Computed values

[harmonic transition-state theory on r²SCAN+rVV10//rev-vdW-DF2] dissociation of adsorbed CH₃OH into adsorbed CH₂OH and H on F-precovered Rh(111) (11.9 F atoms per nm²), 1.01 nm² cell (remark: the same calculation in rev-vdW-DF2 missed its lab check on clean surfaces' barriers; includes a transfer of charge that depends on the cell, and is probably overstated; the barrier may be too high, as the path starts above the reactants' lowest state; only an estimate, as no saddle converged; the slab's lower magnetic state isn't used): log10(k_rev/s⁻¹) at 300 °C, per site at unit coverages = 4.3
[harmonic transition-state theory on optB88-vdW//rev-vdW-DF2] the reaction Ru(C2H5)Cp(CO)2* + O* → Ru(C2H5)Cp(CO)* + CO2* on Ru(10-15) (remark: the same calculation in rev-vdW-DF2 missed its lab check on barriers; an adsorbate's ring lies on the surface, and has nearly left its metal; a lower path, on which other bonds change too, may exist; a much lower path may exist): log10(k_rev/s⁻¹) at 300 °C, per site at unit coverages = -11.9